DFT results

Ca4BiSeSI in I-4m2
functional: DFT (r2SCAN)
atomic volume: 30 Å³/atom